Compound, Symmetry, Case, Theory, Remark, Energy of formation [eV/atom], experiment
TaW2S3Se3, Cm, -, DFT (r2SCAN), doubtful: it includes the strain energy of another functional's geometry, -0.85, -
Cs2ZnSnTe2Se2, C2, -, DFT (PBEsol), -, -0.71, -
ordered Ta1.5Nb0.5Mo, P4/mmm, -, vdW-DF-cx, doubtful: it includes the strain energy of another functional's geometry, -0.13, -
Ba2MgB2S6, C2/m, -, PET-MAD-S 1.6 (machine-learned potential), -, -1.52, -
Ag2HgSiSe2Te2, Aem2, -, MACE-MPA-0+D3(BJ) (machine-learned potential), -, -0.13, -
ordered InP0.25As0.75, R-3m, -, DFT (r2SCAN), -, -0.14, -
Sc8C2O, C2/m, -, DFT (PBEsol), -, -0.80, -
ordered Hg0.75Zn0.25S, Cm, -, hybrid DFT (HSE06), -, -0.41, -
Sr4Al2InPbBi8, Pmm2, -, MACE-MPA-0 (machine-learned potential), -, -0.37, -
Mo2C, I4/mcm, -, SevenNet-l3i5 (machine-learned potential), -, 0.08, "Mo2C (phase not stated): formation enthalpy = -11 kcal/mol, or -0.159 eV/atom (298 K, combustion calorimetry)"
ZrTaSi2C4, P1, -, DFT (PBEsol), -, -0.04, -
NbMoSe3Te, Pmn2_1, "two-dimensional structure, 1-layer slab", vdW-DF-cx, doubtful: it includes the strain energy of another functional's geometry, -0.54, -
Pb6Sn2Te3SSe4, Cm, -, DFT (r2SCAN), -, -0.54, -
AgIn12Bi6, R-3, -, DFT (PBEsol), -, 0.06, -
PbBiSbO6, P312, -, DFT (r2SCAN), -, -1.32, -
Hf3TaS2Se6, P2/m, -, r²SCAN+SOC, doubtful: it includes the strain energy of another functional's geometry, -1.43, -